Computed values

hybrid DFT (HSE06) run on interstitial H in amorphous In-Sn-O with an In/Sn atomic ratio of 5/1 (remark: a learned potential made the glass; not checked against measurements; the RPA puts such levels lower in energy) finished: SD over samples of ε(+1/-1) (most stable site for each charge, hydride only at q = -1) = 0.12 eV
DFT (r2SCAN) run on V_O in low-density a-InGaZnO4 (4.75 g/cm³) (remark: a learned potential made the glass; not checked against measurements; the RPA puts such levels lower in energy) finished: standard deviation over samples of the +2/0 transition level, between each charge's most stable site = 0.04 eV